{"compound": "clean, unfunctionalized surface of amorphous HfO2", "system": "bis(cyclopentadienyl)ruthenium adsorbed, surface cell area 1.19 nm², p = 10 Pa", "method": "transition-state theory on rev-vdW-DF2//r2SCAN+rVV10", "remark": "this method missed its lab check on desorption; one patch of a glass that a learned potential made", "log10 of the equilibrium fractional coverage by the intact molecule, ignoring reactions (250 °C)": -4.3}